DFT results

Ta₂WC₃ [R-3m, rhombohedral] | r²SCAN | K0 345 GPa